MACE-MPA-0 (machine-learned potential) predicts that trigonal HgCdSSe [P3m1, trigonal] (+2% biaxial strain in the (0001) plane) has a cell volume per atom of 29 Å^3/atom. PBEsol gives anti-K2NiF4-type Ca4Sb2O (remark: without LO-TO splitting) a highest-frequency Γ mode without LO–TO splitting of 342 cm⁻¹.